Computed values

BEEF-vdW on rescaled rev-vdW-DF2 geometries gives F in place of one W atom 4.6 Å below the W(100) surface (F relaxes off the site) (remark: the same calculation in rev-vdW-DF2 missed its lab check on pure metals) a substitution energy (F taken from gaseous HF minus ½ H2, W returned to solid W) of 5.21 eV. r²SCAN+rVV10 on rescaled rev-vdW-DF2 geometries predicts that F in place of one Ti atom 5.1 Å below the Si/Ti-terminated Ti5Si3(0001) surface (F relaxes off the site) (remark: the same calculation in rev-vdW-DF2 missed its lab check on pure metals; the slab may have a lower magnetic state) has a substitution energy (F taken from gaseous HF minus ½ H2, Ti returned to solid Ti) of 1.49 eV. r²SCAN+rVV10 on rescaled rev-vdW-DF2 geometries gives substitutional W at a top-layer Ni site of the Ni-terminated δ-Ni2Si(100) surface (axes b < a < c) (remark: the same calculation in rev-vdW-DF2 missed its lab check on pure metals; the clean slab may be magnetic; run without spin, though it may be magnetic) a substitution energy (W taken from solid W, Ni returned to ferromagnetic solid Ni) of 2.61 eV. r²SCAN+rVV10 on rescaled rev-vdW-DF2 geometries gives the RhAl(110) slab with one I atom substituted at the Al site 2.2 Å below its Al/Rh-terminated surface (remark: the same calculation in rev-vdW-DF2 missed its lab check on pure metals) a substitution energy (I taken from gaseous HI minus ½ H2, Al returned to solid Al) of 5.77 eV and a segregation energy (from the like site 4.3 Å deep, negative if this site is favored) of -1.11 eV. r²SCAN+rVV10 on rescaled rev-vdW-DF2 geometries predicts that one bromine atom incorporated on the silicon sublattice of CoSi at 0.6 Å below the Co/Si-terminated (100) face (Br relaxes off the site) (remark: the same calculation in rev-vdW-DF2 missed its lab check on pure metals; the slab may have a lower magnetic state; the clean slab may be magnetic) has a substitution energy (Br taken from gaseous HBr minus ½ H2, Si returned to solid Si) of 0.96 eV. rev-vdW-DF2 gives one tungsten atom incorporated on the scandium sublattice of Al3Sc at 4.9 Å below the Al/Sc-terminated (111) face (remark: this method missed its lab check on pure metals) a substitution energy (W taken from solid W, Sc returned to solid Sc) of 2.05 eV. r²SCAN+rVV10 on rescaled rev-vdW-DF2 geometries predicts that Al in place of one Si atom 4.6 Å below the Si/Ti-terminated C54-TiSi2(131) surface (axes a < b < c) (remark: the same calculation in rev-vdW-DF2 missed its lab check on pure metals) has a substitution energy (Al taken from solid Al, Si returned to solid Si) of 0.39 eV. BEEF-vdW on rescaled rev-vdW-DF2 geometries predicts that one Pt atom filling a monovacancy 3.7 Å beneath the Rh(100) surface (remark: the same calculation in rev-vdW-DF2 missed its lab check on pure metals) has a substitution energy (Pt taken from solid Pt, Rh returned to solid Rh) of -0.04 eV. rev-vdW-DF2 predicts that the NiSi(111) slab with one H atom substituted at the Ni site 1.7 Å below its Ni/Si-terminated surface (axes b < a < c, H sits at the side of the vacancy, whose formation is included) (remark: this method missed its lab check on pure metals) has a substitution energy (H taken from gaseous ½ H2, Ni returned to ferromagnetic solid Ni) of 1.79 eV and a segregation energy (from the like site 4.0 Å deep, negative if this site is favored) of -0.59 eV. RPBE on rescaled rev-vdW-DF2 geometries gives the NiAl(110) slab with one Ta atom substituted at the Al site 2.1 Å below its Al/Ni-terminated surface (remark: the same calculation in rev-vdW-DF2 missed its lab check on pure metals) a substitution energy (Ta taken from solid Ta, Al returned to solid Al) of 0.96 eV and a segregation energy (from the like site 4.2 Å deep, negative if this site is favored) of -0.32 eV. r²SCAN+rVV10 on rescaled rev-vdW-DF2 geometries gives one Hf atom filling a monovacancy 2.2 Å beneath the Nb(110) surface (remark: the same calculation in rev-vdW-DF2 missed its lab check on pure metals) a substitution energy (Hf taken from solid Hf, Nb returned to solid Nb) of 0.25 eV and a segregation energy (from the like site 4.6 Å deep, negative if this site is favored) of 0.01 eV. BEEF-vdW on rescaled rev-vdW-DF2 geometries predicts that Si-terminated tetragonal MoSi2(112) with one Mo atom 1.1 Å below the surface replaced by Sc (remark: the same calculation in rev-vdW-DF2 missed its lab check on pure metals) has a substitution energy (Sc taken from solid Sc, Mo returned to solid Mo) of 0.56 eV and a segregation energy (from the like site 5.0 Å deep, negative if this site is favored) of -0.90 eV. RPBE on rescaled rev-vdW-DF2 geometries gives indium incorporated at one Si lattice site 0.4 Å beneath the NbSi2(10-12) surface (Si-terminated) (remark: the same calculation in rev-vdW-DF2 missed its lab check on pure metals) a substitution energy (In taken from gaseous InH3 minus 3/2 H2, Si returned to solid Si) of -1.42 eV and a segregation energy (from the like site 4.1 Å deep, negative if this site is favored) of -1.73 eV. RPBE on rescaled rev-vdW-DF2 geometries gives the CoAl(110) slab with one Ni atom substituted at the Al site 4.1 Å below its Al/Co-terminated surface (remark: the same calculation in rev-vdW-DF2 missed its lab check on pure metals) a substitution energy (Ni taken from ferromagnetic solid Ni, Al returned to solid Al) of 1.71 eV. BEEF-vdW on rescaled rev-vdW-DF2 geometries gives Sb in place of one Cu atom 4.1 Å below the Cu(111) surface (remark: the same calculation in rev-vdW-DF2 missed its lab check on pure metals) a substitution energy (Sb taken from gaseous SbH3 minus 3/2 H2, Cu returned to solid Cu) of -0.73 eV. r²SCAN+rVV10 on rescaled rev-vdW-DF2 geometries gives Ge in place of one N atom 4.8 Å below the N-terminated ε-TaN(10-11) surface (remark: the same calculation in rev-vdW-DF2 missed its lab check on pure metals) a substitution energy (Ge taken from solid Ge, N returned to gaseous NH3 minus 3/2 H2) of 6.56 eV. BEEF-vdW on rescaled rev-vdW-DF2 geometries predicts that one Cl atom filling a monovacancy 4.6 Å beneath the Ru(10-10) surface (remark: the same calculation in rev-vdW-DF2 missed its lab check on pure metals) has a substitution energy (Cl taken from gaseous HCl minus ½ H2, Ru returned to solid Ru) of 4.55 eV. BEEF-vdW on rescaled rev-vdW-DF2 geometries gives a single Zr-for-Mo substitution in the uppermost atomic plane of Mo(110) (remark: the same calculation in rev-vdW-DF2 missed its lab check on pure metals) a substitution energy (Zr taken from solid Zr, Mo returned to solid Mo) of -1.06 eV and a segregation energy (from the like site 4.4 Å deep, negative if this site is favored) of -0.83 eV. PBEsol on r²SCAN geometries gives Al on Ta's site in amorphous Ta4N (mean over sites) (remark: not checked against measurements; a learned potential made the glass) a substitution energy (against bulk Al and bulk Ta) of 0.16 eV. r²SCAN+rVV10 on rescaled rev-vdW-DF2 geometries predicts that carbon incorporated at one Si lattice site 4.5 Å beneath the CoSi2(111) surface (Si-terminated) (remark: the same calculation in rev-vdW-DF2 missed its lab check on pure metals; the thin clean slab is slightly more stable with its upper planes slid; a whole plane shifted sideways, so it may depend on the slab's size; in this small cell a structure with slid planes lies lower) has a substitution energy (C taken from gaseous CH4 minus 2 H2, Si returned to solid Si) of 4.39 eV. BEEF-vdW on rescaled rev-vdW-DF2 geometries predicts that one phosphorus atom incorporated on the ruthenium sublattice of RuAl at 2.1 Å below the Al/Ru-terminated (110) face (remark: the same calculation in rev-vdW-DF2 missed its lab check on pure metals) has a substitution energy (P taken from gaseous PH3 minus 3/2 H2, Ru returned to solid Ru) of 0.28 eV and a segregation energy (from the like site 4.2 Å deep, negative if this site is favored) of -0.65 eV. rev-vdW-DF2 gives the Al3Ti(110) slab with one Mg atom substituted at the Ti site 1.3 Å below its Al-terminated surface (remark: this method missed its lab check on pure metals) a substitution energy (Mg taken from solid Mg, Ti returned to solid Ti) of 1.45 eV and a segregation energy (from the like site 4.0 Å deep, negative if this site is favored) of -0.04 eV. r²SCAN+rVV10 on rescaled rev-vdW-DF2 geometries predicts that the TaSi2(10-12) slab with one F atom substituted at the Ta site 4.2 Å below its Si-terminated surface (F relaxes off the site) (remark: the same calculation in rev-vdW-DF2 missed its lab check on pure metals) has a substitution energy (F taken from gaseous HF minus ½ H2, Ta returned to solid Ta) of 4.53 eV. RPBE on rescaled rev-vdW-DF2 geometries predicts that one germanium atom incorporated on the iridium sublattice of IrAl at 0.3 Å below the Al/Ir-terminated (110) face (remark: the same calculation in rev-vdW-DF2 missed its lab check on pure metals) has a substitution energy (Ge taken from solid Ge, Ir returned to solid Ir) of 0.96 eV and a segregation energy (from the like site 4.4 Å deep, negative if this site is favored) of -2.27 eV. r²SCAN+rVV10 on rescaled rev-vdW-DF2 geometries predicts that one W atom filling a monovacancy 4.6 Å beneath the Pt(111) surface (remark: the same calculation in rev-vdW-DF2 missed its lab check on pure metals; run without spin, though it may be magnetic) has a substitution energy (W taken from solid W, Pt returned to solid Pt) of -1.95 eV. rev-vdW-DF2 predicts that the Mo3Si(110) slab with one Ta atom substituted at the Mo site 0.6 Å below its Si-terminated surface (remark: this method missed its lab check on pure metals) has a substitution energy (Ta taken from solid Ta, Mo returned to solid Mo) of -0.46 eV and a segregation energy (from the like site 4.1 Å deep, negative if this site is favored) of -0.29 eV. BEEF-vdW on rescaled rev-vdW-DF2 geometries gives a single Zn impurity on a subsurface Co site 4.0 Å deep in ferromagnetic Co(0001) (remark: the same calculation in rev-vdW-DF2 missed its lab check on pure metals) a substitution energy (Zn taken from solid Zn, Co returned to ferromagnetic solid Co) of 0.21 eV. BEEF-vdW on rescaled rev-vdW-DF2 geometries gives Mo in place of one N atom in the top plane of the TiN(100) surface (Mo relaxes off the site) (remark: the same calculation in rev-vdW-DF2 missed its lab check on pure metals) a substitution energy (Mo taken from solid Mo, N returned to gaseous NH3 minus 3/2 H2) of 4.76 eV and a segregation energy (from the like site 4.3 Å deep, negative if this site is favored) of -4.75 eV.